First-principles data

## Fe2PtNi9 (P4/mmm), +4.5% biaxial strain in the (100) plane
EAM (force field) results
mean atomic volume: 11.4 Å3/atom

## Cd6S3Se2Te (P4/mmm)
PET-MAD-S 1.6 (machine-learned potential) results
lowest optical-branch frequency at the BZ center (negative for an imaginary mode): -46.78 cm⁻¹

## wurtzite InAs, biaxially strained by +0.5% in the (11-20) plane
PBEsol results
strain component in the direction normal to (11-20): -0.404 %

## tetragonal TiOF2 (P4/mmm, no. 123), at a pressure of 1.5 GPa
LDA results
dilatation ΔV/V: -0.953 %

## MgV2O5 (Cmcm)
PBE+U results
net magnetization: 0.00 μB/atom

## rhombohedral RuCo3Si4 (R3, no. 146)
PBE results
net magnetization: 0.08 μB/atom

## double perovskite Ba2MgWO6 (Fm-3m, no. 225), ε_biax = +1.6% in the (001) plane, all other strains zero
HSE06@PBE results
computed E_g^dir: 4.704 eV

## trigonal YScGaN3 (P3m1, no. 156), biaxially strained by -2.4% in the (0001) plane
PBEsol results
total (electronic + ionic) dielectric constant: 45.3